First-principles data

MgTl₂SiTe₄(100) in I-42m, no. 121, 12.5 Å thick | r²SCAN+SOC | valence band maximum below the vacuum level 5.59 eV
Ta₄Se₇S in Cm, no. 8 | MS-PBEl (remark: doubtful: it includes the strain energy of another functional's geometry) | energy of mixing ΔE_mix (reference states: TaS₂ and TaSe₂, both in space group R-3m) 0.424 meV per atom
AuBS₂ in P2₁, no. 4 | WC (remark: doubtful) | electron band mass 0.61 m0
TaAu2Cu in P4mm | r²SCAN+SOC | theoretical electronic band gap 0.00 eV
Bi₅S₈ in F-43m, no. 216, Se_S center (3-fold site), 1/16 substitution | HSE (remark: doubtful: the cell's symmetry or starting geometry may have kept it from a lower structure) | density of electronic states g(E) within roughly 0.4 eV on either side of the Fermi level 0.230 states/eV per atom
Ru4Cu3O12 in Im-3 | GGA-PBEsol | νH 0.324
Nb₂Se₃ in P3m1, no. 156, ultrathin sheet, thickness of 3 layers | HSE06+D3(BJ) (remark: doubtful) | work function φ 5.32 eV
VWFe₂, thin film exposing the (110) face, thickness ≈ 8 Å, Ni substituted for the outermost Fe | r²SCAN | work function φ 4.41 eV
InSbTe₂ in P4/mmm, no. 123, Pb_Sb center, 1/8 substitution | GGA-PBEsol | substitution energy -0.33 eV
Zr₂MoGe₂ in P4/mbm, no. 127 | GGA-PBEsol | cell volume per atom 17.4 Å³/atom
Sc8P3S4 in C2/m, neutral S vacancy (site 2 of 3), 30-atom cell | MS-B86bl | density of electronic states g(E) within roughly 0.4 eV on either side of the Fermi level 0.446 states/eV per atom
TaNbWAl9 in Fmm2, Cd substituting for Al (next to 8 Al, 2 Nb, 1 Ta and 1 W), 1 in 27 | r²SCAN-L | density of electronic states g(E) within roughly 0.4 eV on either side of the Fermi level 0.267 states/eV per atom
Zr8N2O in C2/m, (010) surface, 7.6 Å film | r²SCAN | theoretical electronic band gap 0.00 eV
SrPdF₅ in C2/c, no. 15, Au_Pd center, 25% Au-doped | PBE0 (remark: doubtful: a missing or small moment may come from starting with too little spin, or none) | net spin magnetic moment per cell 1 μB | maximum local spin moment 0.641 μB
NbRhPt3 in Cmcm | PET-OMat-S (machine-learned potential) | shear modulus (VRH average) 99.01 GPa | E_VRH 261.5 GPa | νH 0.320 | speed of sound (longitudinal, polycrystalline) 4.748 km/s | isotropic aggregate VS 2.441 km/s | θD from the mean sound velocity 325.6 K
MgMnAu₂(110) in P4/mmm, no. 123, 6.8 Å thick | GGA-PBEsol | density of electronic states g(E) within roughly 0.2 eV on either side of the Fermi level 0.451 states/eV per atom | maximum local spin moment 4.134 μB
ScAlV₂O₈ in I-4m2, no. 119 | TM | electron band mass 1.40 m0
ZrNbN₂ in P6₃mc, no. 186, Zr_Nb[0] center, simulation box of 32 atoms | HSE | density of electronic states g(E) within roughly 0.4 eV on either side of the Fermi level 0.306 states/eV per atom
NiAu₂Zn₂(001) in C2/m, no. 12, 15.9 Å thick | vdW-DF2 | work function φ 4.74 eV
Y₂Rh₅P₂ in P4/mmm, no. 123, Se_P center, 1/8 substitution | HSE | density of electronic states g(E) within roughly 0.4 eV on either side of the Fermi level 0.306 states/eV per atom
SrHfPd2 in P4/mmm, (110) surface, 7.2 Å film | BLYP | work function φ 2.63 eV
Ti2WMoC3 in P1, Nb substituting for Mo, 1 in 4 | PET-OMAD-S (machine-learned potential) | substitution energy -0.58 eV
WRu₃Si₂(101) in P4/mmm, no. 123, 11.0 Å thick | rev-vdW-DF2 | work function φ 4.61 eV
CoNiGe(10-10) in P-62m, no. 189, 22.8 Å thick | r²SCAN | work function φ 4.65 eV
BaAu₆Ge(10-10) in R-3m, no. 166, 9.8 Å thick | GGA-PBEsol | surface energy per unit area 0.64 J/m²
UNi₄Sn in F-43m, no. 216, V_Ni[0] center, simulation box of 24 atoms | GGA-PBEsol (remark: doubtful) | net spin magnetic moment per cell 2.472 μB
Cu2GeS3 in Cm | r²SCAN | density of electronic states g(E) within roughly 0.4 eV on either side of the Fermi level 0.109 states/eV per atom
Pt5SSe4Te5 in P3m1 | optB86b-vdW | density of electronic states g(E) within roughly 0.4 eV on either side of the Fermi level 0.387 states/eV per atom
FeSi₂ (iron disilicide) in Cmce, no. 64, Ta_Fe center (site 2 of 2), 1/16 substitution | r²SCANh (remark: doubtful) | theoretical largest eigenvalue gap in the neighborhood of the Fermi level 1.063 eV; vs observed: undoped FeSi2 (Cmce): band gap 0.88 eV (thermal gap extrapolated to 0 K, intrinsic resistivity)
C14 Mg₂Er | HSE | theoretical electronic band gap 0.00 eV
Zr2NiSi3 in Fmmm | OFR2 | density of electronic states g(E) within roughly 0.4 eV on either side of the Fermi level 0.281 states/eV per atom
Sc4AsTe3 in I4/mmm | GGA-PBEsol | frequency of the lowest Γ-point optical mode (negative values denote imaginary frequencies) 43.30 1/cm